Simulation summary

compound & case & functional & remark & O 1s BE shift vs. mean O BE of the defect-free film [eV] \\
\hline
non-crystalline In–Ga–Zn oxide with [In]:[Ga]:[Zn] = 10:1:1 & O atom (of a hydroxyl; neighbours In at 2.17 Å (which has 5 O), In at 2.20 Å (6 O), In at 2.31 Å (6 O); H at 0.971 Å; 0.97 Å from the defect) at interstitial H (charge -1; as a hydroxyl; nearest metals In at 2.5 Å, In at 2.6 Å, In at 2.8 Å, In at 2.8 Å and Zn at 3.4 Å) & r2SCAN ΔSCF & a learned potential made the glass; it may ionize in a larger cell; metals trap two of the electrons, and in HSE06 such forms are almost never as stable as charge +1; without the cell's charged background, about 0.2 eV higher per unit of positive charge & 1.98 \\